First-principles data

Calculations on MgZn2As2 [P-3m1] (temperature: 600, bands: hse06, carriers: electrons, doping: 19) with phonons at Γ and the response to a field (r2SCAN) yield a static relative permittivity supplied to AMSET of 28.8 and an effective energy of the polar optical phonons of 30 meV.
With DFT (r2SCAN), we obtain for Cs3Ag [Cmcm] a ΔEf of 0.0 eV/atom.
Calculations on AgSe [Pbca] with DFT (r2SCAN) yield a density of 6.74 g cm⁻³, an energy above the convex hull of competing phases of 31 meV per atom and an atomization energy per atom of 2.78 eV/atom.
With r2SCAN+U, we obtain for Ba10Mg2Al2RuTa2W3O30 [Immm] a computed minimum direct energy gap of 1.01 eV.
Calculations on Mg13GeO12 [R-3m] (start: r²SCAN) with G0W0 from r2SCAN yield a G0W0 hole lifetime at 2 eV of 31.7 fs, a hole λ_inel (2 eV, G₀W₀) of 34.4 nm and an electron inelastic mean free path λ at 5 eV in the G0W0 approximation of 6.0 nm.
With DFT (PBEsol), we obtain for Zr2NbBeB5 [P3m1] an electron-phonon resistivity at 300 K of 8 uOhm cm.
Calculations on NaIn4Se5 [I4/m] with anisotropic Eliashberg theory in r2SCAN yield an anisotropic Eliashberg Tc (r2SCAN) of 6.7 K.
Calculations on ScVCoB6 [P2/m] with DFT (r2SCAN) yield a modulus of elasticity in shear of 210 GPa and an elastic modulus of 494 GPa.